MnV2Se3 (P63/mmc), element: V by r2SCAN+U+V => average Hubbard interaction ⟨U⟩ by the linear-response (LR) method at the r2SCAN level 5.47 eV, average metal–ligand intersite Hubbard V from linear response (r2SCAN) 0.35 eV